We ran r2SCAN+D3(BJ) on 21H-SiC (space group P3m1) (+2% biaxial strain in the (0001) plane) and found that its hole effective mass m_h* harmonically averaged over directions is 0.553 m₀, its strain-induced change in total energy is 15.47 meV atom⁻¹ and its average in-plane stress (tensile positive) is 11.63 GPa. When SiC (6H, P63mc) is measured, the hole mass is 1 m_e (p-type, Hall measurements). We ran r2SCAN+D4 on C16H30Si2 (space group No. 2) (under 1.5 GPa) and found that its hole effective mass m_h* harmonically averaged over directions is 2.563 m₀. When BiAlRbH (space group No. 156) is calculated with r²SCAN (remark: doubtful), the hole effective mass m_h* harmonically averaged over directions is 0.137 m₀. When orthorhombic perovskite TiBaO3 (shear strain of +1.8% between the [001] and [010] directions) is calculated with PBEsol (remark: doubtful), the hole effective mass m_h* harmonically averaged over directions is 1.201 m₀. We ran LDA on LiInO2 (space group No. 194) (at the lattice parameters of YLiO2) (remark: doubtful) and found that its hole effective mass m_h* harmonically averaged over directions is 1.933 m₀. When perovskite InBiO3 (space group No. 33) (uniaxial strain ε = +1.6% along [010]) is calculated with r²SCAN (remark: doubtful), the hole effective mass m_h* harmonically averaged over directions is 2.963 m₀. We ran r2SCAN-L on ordered Ba2.5Sr0.5Ti2O7 (space group No. 38) (under 4.5 GPa) (remark: doubtful) and found that its hole effective mass m_h* harmonically averaged over directions is 1.450 m₀. When CaGe4O9 (space group No. 5) (+0.5% equibiaxial strain in (010)) is calculated with PBEsol (remark: doubtful), the hole effective mass m_h* harmonically averaged over directions is 3.653 m₀. When Al2Sc2YN5 (space group No. 12) (-1% equibiaxial strain in (001)) is calculated with PBEsol, the hole effective mass m_h* harmonically averaged over directions is 0.457 m₀, the strain-induced change in total energy is 3.425 meV atom⁻¹ and the average in-plane stress (tensile positive) is -4.986 GPa. We ran rSCAN on In2Mg2S3Te2 (space group No. 164) and found that its hole effective mass m_h* harmonically averaged over directions is 0.300 m₀. When ordered Si0.5Ge0.5C (space group No. 156) (under 4 GPa) is calculated with PBEsol, the hole effective mass m_h* harmonically averaged over directions is 0.580 m₀. We ran r²SCAN on In2Sr3O6 (space group No. 139) (-1.5% equibiaxial strain in (001)) and found that its hole effective mass m_h* harmonically averaged over directions is 0.880 m₀, its strain-induced change in total energy is 5.998 meV atom⁻¹ and its average in-plane stress (tensile positive) is -3.925 GPa. We ran LDA on ordered Sn0.25Ge0.75Se0.75Te0.25 (space group No. 6) (shear strain of +2.25% between the [010] and [100] directions) (remark: doubtful: the gap is so narrow that the bands may be inverted) and found that its hole effective mass m_h* harmonically averaged over directions is 0.270 m₀. We ran r2SCAN+D3(BJ) on As2S3 (space group No. 62) (remark: doubtful) and found that its hole effective mass m_h* harmonically averaged over directions is 0.853 m₀. When La2MgSiS6 (space group No. 148) is calculated with GAM, the hole effective mass m_h* harmonically averaged over directions is 0.631 m₀, the Hill shear modulus is 17.03 GPa, the polycrystalline Young's modulus (Hill) is 46.41 GPa, the C11 is 95.85 GPa and the C12 is 51.62 GPa. We ran rev-vdW-DF2 on N2SeS2O2 (space group No. 15) and found that its hole effective mass m_h* harmonically averaged over directions is 1.200 m₀. We ran rVV10 on C6H6N2O4S (space group No. 9) (shear strain of +1.5% between the [001] and [010] directions) (remark: doubtful: the cell isn't fully relaxed) and found that its hole effective mass m_h* harmonically averaged over directions is 3.057 m₀, its strain-induced change in total energy is 0.058 meV atom⁻¹ and its shear stress is 0.044 GPa. When CsCl-type CsBr (space group Pm-3m) is calculated with GLLB-SC (remark: doubtful), the hole effective mass m_h* harmonically averaged over directions is 1.438 m₀. We ran r²SCAN on TaCaNO2 (space group No. 140) and found that its hole effective mass m_h* harmonically averaged over directions is 0.391 m₀. We ran HLE17 on NbBiSn2O6 (space group No. 146) and found that its hole effective mass m_h* harmonically averaged over directions is 0.764 m₀. When LaFCl2 (space group No. 160) (+1.5% strain along the [1-100] axis, no transverse cell relaxation) is calculated with r2SCAN+D3(BJ), the hole effective mass m_h* harmonically averaged over directions is 1.165 m₀, the strain-induced change in total energy is 1.517 meV atom⁻¹ and the stress along the uniaxial loading direction (positive for tension) is 1.604 GPa. When In2Sc2Y3N7 (space group No. 139) is calculated with r²SCAN, the hole effective mass m_h* harmonically averaged over directions is 0.406 m₀. We ran PBEsol on SnZrPb2O6 (space group No. 6) and found that its hole effective mass m_h* harmonically averaged over directions is 0.897 m₀. We ran mTASK on Al7PAs2Sb4 (space group No. 160) (under 2 GPa) and found that its hole effective mass m_h* harmonically averaged over directions is 0.329 m₀. When ordered Cd0.75Hg0.25S (space group No. 160) is calculated with PBEsol, the hole effective mass m_h* harmonically averaged over directions is 0.173 m₀. We ran PBEsol on Al2In2B3N7 (space group No. 44) (remark: doubtful: two programs disagree under PBEsol) and found that its hole effective mass m_h* harmonically averaged over directions is 0.689 m₀. When AuC2N3 (space group No. 63) is calculated with r²SCAN (remark: doubtful), the hole effective mass m_h* harmonically averaged over directions is 0.792 m₀. We ran r²SCAN on Ba2CdO3 (space group I4/mmm) and found that its hole effective mass m_h* harmonically averaged over directions is 1.037 m₀, its Hill shear modulus is 30.39 GPa, its polycrystalline Young's modulus (Hill) is 78.90 GPa, its C11 is 109.0 GPa and its C12 is 48.17 GPa. We ran rev-vdW-DF2 on ZnPbSSe (space group No. 160) and found that its hole effective mass m_h* harmonically averaged over directions is 0.395 m₀. We ran r2SCAN+D3(BJ) on C6Cl2N4S2 (space group No. 14) (under 2 GPa) and found that its hole effective mass m_h* harmonically averaged over directions is 2.939 m₀. When CdRb4As2 (space group No. 166) is calculated with PBEsol, the hole effective mass m_h* harmonically averaged over directions is 1.820 m₀, the Hill shear modulus is 6.67 GPa, the polycrystalline Young's modulus (Hill) is 17.30 GPa, the C11 is 24.86 GPa and the C12 is 8.95 GPa. When ordered PbI1.5Br0.5 (space group No. 164) (at the lattice parameters of Ba2I3Br) is calculated with r²SCAN (remark: doubtful), the hole effective mass m_h* harmonically averaged over directions is 1.312 m₀.